DFT results

PET-OMat-S (machine-learned potential) gives cubic gadolinium(III) nitride [No. 225] a maximum phonon frequency at Γ (simulation cell) of 338.7 cm⁻¹.
r2SCAN+rVV10 gives a sheet of orthorhombic indium oxide bromide [No. 59] (2 layers) an ionization potential (IP) of 7.56 eV.
In experiments on the (110) surface of Ta (Im-3m), the work function is 4.8 eV (bcc, single crystal, (110) face, thermionic emission). DFT (PBEsol) predicts that the cubic elemental tantalum (110) surface [No. 229] (13.9 Å film) has a work function of 4.83 eV.
DFT (PBE) predicts that lanthanum at the barium position in tetragonal Mn<sub>2</sub>BaSb<sub>2</sub> [No. 139] (1 in 5) (remark: doubtful: it includes the strain energy of another functional's geometry) has a substitutional energy of 0.90 eV.
PET-OMat-S (machine-learned potential) gives a neutral vacant selenium site (next to 1 Cd and 3 Zn) in rhombohedral ordered Cd<sub>0.5</sub>Zn<sub>0.5</sub>Se [No. 160] (under +2% of biaxial strain in the (0001) plane ({111} on the underlying cubic axes), 28-atom cell, from the pure elements) an energy of formation of 2.91 eV.
HSE06@PBE gives the trigonal AgSbSeTe (11-20) surface [No. 156] (4.2 Å film) a theoretical E<sub>g</sub>^dir of 2.384 eV.
DFT (PBEsol) predicts that the tetragonal ZnAgTi<sub>2</sub> (110) surface [No. 123] (4.0 Å film) has a density of states N(E) averaged over approximately E<sub>F</sub> ± 0.2 eV of 1.261 states/eV per atom, a spin polarization near the Fermi level of -3.38 % and a highest spin moment of any atom of 0.820 Bohr magnetons.
DFT (r2SCAN) gives the monoclinic ordered Cd<sub>0.4</sub>Hg<sub>0.6</sub>Se<sub>0.4</sub>Te<sub>0.6</sub> (010) surface [No. 8] (4.6 Å film) a nearest-neighbor distance averaged over all atoms of 2.653 Å, a separation of the film's two opposite outermost atomic planes of 3.004 Å and a min. internuclear distance of 2.583 Å.
PBE0@PBE predicts that a sheet of trigonal MoSSe [No. 164] (1 layer) has a theoretical E<sub>g</sub>^dir of 2.845 eV.
PET-OMat-S (machine-learned potential) predicts that a neutral vacant carbon site (next to 1 Nb, 4 Ta and 1 Ti) in tetragonal NbTaTiC<sub>3</sub> [No. 107] (30-atom cell, from the pure elements) has an energy of formation of 0.47 eV.
hybrid DFT (HSE06) predicts that the (010) surface of alpha-V2O5 [Pmmn] (11.5 Å film) has an ionization potential (IP) of 7.63 eV.
hybrid DFT (HSE06) predicts that a sheet of ordered GeSe<sub>0.75</sub>S<sub>0.25</sub> has a theoretical largest eigenvalue gap in the neighborhood of the Fermi level of 1.772 eV and a theoretical gap between the highest occupied and lowest unoccupied levels of 1.772 eV.